Computed values

LC-ωPBE-D3(BJ)/SMD//B3LYP-D4 with no outer waters run on uptake of one C2H8N2 molecule by [Pt(OH)4(H2O)2](aq) to produce [Pt(C2H8N2)(OH)4](aq) with loss of 2 H2O, ligand, in any protonation state: ethylenediamine (remark: not checked against measurements, and ωB97M-V/SMD's mean absolute error on binding constants is 9.3 log units) finished: common logarithm of the reaction equilibrium constant at 25 °C = 32.2
PBEsol ΔSCF on r2SCAN+rVV10 geometries run on 0.25 ML O(hcp)/Ru(0001)-(2×2), Cl atom (bonded to Ta, and to Ru of the surface; one of 2 alike) of intact adsorbed TaCl5, coverage 0.99 per nm² (remark: not checked against measurements) finished: ΔE_B(Cl 2p3/2) + Φ(adsorbate-free surface), relative to the average over 5 Cl bonded to Ta in gaseous TaCl5 = -1.82 eV
scalar-relativistic r2SCAN run on isolated neutral Os–Ir diatomic system, lowest electronic state found finished: energy separation of the two lowest-lying electronic configurations found at an internuclear distance of 1.1 Å = 0.06 eV, energy separation of the two lowest-lying electronic configurations found at an internuclear distance of 1.2 Å = 0.01 eV, energy separation of the two lowest-lying electronic configurations found at an internuclear distance of 1.3 Å = 0.24 eV, energy separation of the two lowest-lying electronic configurations found at an internuclear distance of 1.4 Å = 0.28 eV, energy separation of the two lowest-lying electronic configurations found at an internuclear distance of 1.5 Å = 0.27 eV, energy separation of the two lowest-lying electronic configurations found at an internuclear distance of 1.6 Å = 0.23 eV
r2SCAN+rVV10 run on Sc-doped antipolar orthorhombic Pbca Hf0.5Zr0.5O2 with 12.5% Sc on the cation sites and 3.12% charge-compensating O vacancies on the O sites, clamped to the polar phase's (001) plane at +2% biaxial strain, in its own lowest orientation, one quasi-random Hf14Zr14Sc4O62 cell (remark: not checked against measurements) finished: smallest pseudocubic lattice constant = 4.957 Å, intermediate pseudocubic lattice parameter = 5.145 Å, longest pseudocubic axis = 5.320 Å
r2SCAN ΔSCF run on CuAu-I ordered InGaAs2, Si substitutional on In adjacent to a Be substitutional on Ga, In and Ga in alternate (001) planes (the real alloy is mostly random), charge 0, atom: Be with 4 As at 2.29 to 2.41 Å, part of the defect (remark: such values missed their lab check, which had only other elements; one k-point can split like atoms by about 0.3 eV; functionals differ on Be's initial-state shifts) finished: Be 1s initial-state CLS vs. Be_Ga (q = -1) = 0.31 eV, final-state component of the Be 1s CLS (vs. Be_Ga with q = -1) = 0.02 eV
RPBE//r2SCAN+rVV10 run on clean GaN(10-10), etch step SOCl2(g) → Cl (on 1 Ga) + SOCl (on 1 Ga and 1 N) (SOCl2 breaking its S-Cl bond), 0.99 nm² cell (remark: not checked against measurements) finished: reactant adsorption energy (negative if bound) = 0.08 eV
LAK on r2SCAN geometries run on a-InZnO (In:Zn = 1:1), O atom (bonded to 3 In and 1 Zn; to 3 In without the defect; 3.56 Å from the defect) at an O vacancy (charge +2; the missing O was bonded to 4 In; nearest metals In at 1.7 Å, In at 2.5 Å, In at 2.7 Å, In at 2.7 Å and Zn at 3.5 Å) (remark: such values missed their lab check; a learned potential made the glass; the structure isn't a minimum in HSE06) finished: ¹⁷O QCC (C_Q) = 2.21 MHz
HSE run on β-Si3N4, Al substitutional on Si adjacent to an Al substitutional on Si, charge -1, spin 1/2, about Cs symmetry, nucleus: N with 1 Si at 1.73 Å and 2 Al at 1.87 Å, with the most spin finished: ¹⁴N isotropic hyperfine coupling constant = 23.0 MHz, ¹⁴N anisotropic hyperfine constant b (A∥ = a + 2b) = 36.5 MHz, ¹⁴N quadrupole coupling constant e²qQ/h = 5.03 MHz, asymmetry parameter η = 0.37, net unpaired spin inside the atomic Voronoi polyhedron = 0.760 electrons, s-orbital spin population in the atom's PAW sphere = 0.018 electrons
r2SCAN on HSE06 geometries run on m-HfO2, Ta substitutional on Hf adjacent to a Sr substitutional on Hf, charge 0, spin 1/2, about C1 symmetry, nucleus: O with 1 O at 2.08 Å and 4 Hf at 2.19 to 2.46 Å, 2.08 Å from the atom with the most spin finished: electric quadrupole interaction constant eQV_zz/h of O-17 = -6.13 MHz, net unpaired spin inside the atomic Voronoi polyhedron = 0.413 electrons
r2SCAN on r2SCAN+rVV10 geometries run on bare Co(0001), Mg atom (bonded to 3 C, and to 3 Co of the surface) of intact adsorbed MgCp2, coverage 1.19 per nm² (remark: partly dissociated, with a bond stretched by over 18%; at best metastable, as a reacted form is lower) finished: ground-state Bader charge of Mg = 1.56 e, Bader charge on Mg in the core-hole state, including the charge of the hole = 1.34 e, increase in the adsorbate's Bader electron population with the core hole (an overestimate of the charge transfer) = 1.21
PBEsol at r2SCAN's lattice run on BN (F-43m), H interstitial adjacent to an O substitutional on N, charge 0, C3v symmetry, local vibrational mode: the 2nd highest of 2, a bend or wag of H across its bond to B, 2-fold degenerate finished: harmonic vibrational wavenumber = 1858 cm-1
r²SCAN run on OsAl (Pm-3m), Si diffusing by the vacancy mechanism, starting from Si on Os's site and a vacancy of Os, whose lowest pair has Si moved to Al's site finished: Bader charge on Si at the saddle point = 1.27 e, local magnetic moment on Si in the transition state = 0 μB, relaxation volume ΔV_rel at the transition state = 3.6 Å^3, nearest silicon-osmium distance at the transition state = 2.32 Å, nearest silicon-aluminum distance at the transition state = 2.73 Å
r²SCAN run on Ir-site Mg at the [1-10] symmetric tilt Σ3 (112) grain boundary in CsCl-type IrAl, substituting on the most open Ir site, one solute atom per 0.88 nm² (remark: not checked against measurements) finished: E_seg vs. substitutional solute in bulk IrAl (E_seg < 0: segregation favored) = 0.25 eV
r2SCAN+rVV10 run on Si0.5Ge0.5(100)-(2×1), with one H on each dimer atom, etch step (*Ge)(*Si)SiF2 + HF(g) + H2O(g) → (*Ge)SiF3 + *SiH + H2O(g) (HF breaking the Si-Si back bond, with H2O as the proton's relay; once the site has reacted with 1 HF), at the Si that starts bonded to F at 1.60, F at 1.61, Si at 2.35 and Ge at 2.39 Å, whose 2.35 Å bond breaks, 1.22 nm² cell (remark: one random arrangement of the alloy; so low a frequency is only rough) finished: lower limit on the imaginary-mode frequency ν_i at the saddle point = 136 cm-1
HSE06 ΔSCF on r2SCAN geometries run on cuprite (Cu2O), Na substitutional on Cu adjacent to a Mg substitutional on Cu, charge +1, atom: Mg with 4 O at 1.96 to 2.07 Å, part of the defect (remark: such values missed their lab check, which had only other elements; the frozen core may make Mg's shifts 10 to 20% too large) finished: ΔE_B(Mg 2p) relative to Mg_Cu (q = +1) = -0.14 eV
HSE06 on r2SCAN+rVV10 geometries run on layered hexagonal (held flat) AlN with Mg on 25% of the cation sites and Hf on 25% of the cation sites, with the dopants confined to every second basal plane, stress-free, Al24Mg12Hf12N48 cell (remark: not checked against measurements) finished: VBM relative to wurtzite, aligned at the anions = -0.19 eV, shift of the conduction band minimum from its wurtzite-phase value, referenced to the anions = 0.42 eV